orthorhombic Zr6O [P2221, #17], (130) slab; r2SCAN; work function: 3.61 eV